Computed values

formula; symmetry; case; theory; remark; result
delafossite PdCoO2; R-3m; -; OFR2; -; "density of states within about 0.2 eV of the Fermi level 0.163 states/eV per atom; mean Fermi velocity 5.202 10⁵ m/s"
TaMoW6; P4/mmm; -; LAK; doubtful: the k-mesh, or the interpolation on it, may be too coarse; density of states within about 0.2 eV of the Fermi level 0.321 states/eV per atom
HfVWSi6; Fmm2; -; r2SCAN+SOC; -; density of states within about 0.2 eV of the Fermi level 0.230 states/eV per atom
C15 NbCr2; Fd-3m; +2.4% axial strain along [110] at fixed cross-section; AM05; -; density of states within about 0.2 eV of the Fermi level 1.190 states/eV per atom
TiIr2In; Fm-3m; -; LDA; -; "density of states within about 0.2 eV of the Fermi level 1.263 states/eV per atom; mean Fermi velocity 1.967 10⁵ m/s"
HfZrZnIn; I4/mmm; pressure: 5 GPa; rVV10; -; density of states within about 0.2 eV of the Fermi level 0.814 states/eV per atom
Cd3IrAu2; P4/mmm; fixed Mg3IrAu2 cell; r2SCAN+rVV10+SOC; -; density of states within about 0.2 eV of the Fermi level 0.263 states/eV per atom
TiMnPt2; I4/mmm; -; PBEsol; -; "density of states within about 0.2 eV of the Fermi level 0.753 states/eV per atom; mean Fermi velocity 3.629 10⁵ m/s; spin polarisation near the Fermi level -41.05 %; shear modulus (Hill average) 101.7 GPa; Young's modulus (Hill average) 262.4 GPa; elastic constant C11 283.7 GPa"